Simulation summary

With DFT-r2SCAN, we obtain for Fe$_2$Ni$_9$Pd [No. 123] a ρ × λ (worst axis) of 11.3 ×10⁻¹⁶ Ω m² and a spin polarization of the current of 69 %.
With DFT-r2SCAN, we obtain for Zn4GaAl5 [C2/m] a ρ × λ (worst axis) of 7.69 ×10⁻¹⁶ Ω m².
Calculations on Mg$_5$Sn$_6$ [No. 12] with DFT-r2SCAN yield a ρ × λ (worst axis) of 55.4 ×10⁻¹⁶ Ω m².
With DFT-r2SCAN, we obtain for PuMo$_2$Si$_2$C [No. 123] a ρ × λ (worst axis) of 33.4 ×10⁻¹⁶ Ω m².
With DFT-r2SCAN, we obtain for ordered LaPd$_2$As$_{0.5}$P$_{1.5}$ [No. 115] a ρ × λ (worst axis) of 46.4 ×10⁻¹⁶ Ω m².
Calculations on W$_2$RhPt [No. 123] with DFT-r2SCAN yield a ρ × λ (worst axis) of 14.5 ×10⁻¹⁶ Ω m².
Calculations on CuZn$_5$ [No. 189] with DFT-r2SCAN yield a ρ × λ (worst axis) of 12.5 ×10⁻¹⁶ Ω m².
With DFT-r2SCAN, we obtain for Y3Ru2Ge [P4/mmm] a ρ × λ (worst axis) of 25.7 ×10⁻¹⁶ Ω m².